Task: estimate the DFT-LDA result for Cs1 S2 Sc1 (P6_3/mmc) (ε = -4.5% along [1-100], all other strain components zero).
Answer: energy relative to the unstrained cell 15.77 meV/atom and uniaxial stress, positive in tension -4.812 GPa

Task: estimate the PET-OMat-S+D3(BJ) (machine-learned potential) result for kesterite Cu2ZnSnS4 (uniaxial [001] strain of -1.5%).
Answer: energy relative to the unstrained cell 0.590 meV/atom and uniaxial stress, positive in tension -0.631 GPa

Q: What does DFT-LDA give for C3 Mg2 (C2/m) (biaxial ε_∥ = -1.5%, (100) plane)?
A: The energy relative to the unstrained cell is 2.486 meV/atom and the mean in-plane stress, positive in tension is -2.556 GPa.

Q: What does r2SCAN meta-GGA give for ordered Mg0.75Zn0.25O (Pm-3m) (uniaxial [111] strain of -3%)?
A: The energy relative to the unstrained cell is 8.985 meV/atom and the uniaxial stress, positive in tension is -9.936 GPa.